crystal	space group	system	theory	electronic DOS in a window of about ±0.4 eV centered on the Fermi energy [states/eV per atom]
BaSrNb2O6	P4/mmm, No. 123	Sr_i[0], 30-atom cell	PBE	0.268